Computed values

| crystal | symmetry | method | ΔE$_{mix}$ vs. P$\bar{4}$3m Zr$_3$TiO$_8$ and P$\bar{4}$3m Hf$_3$TiO$_8$ [meV per atom] |
|---|---|---|---|
| HfO$_8$TiZr$_2$ | No. 111 | MACE-MPA-0 (machine-learned potential) | 0.877 |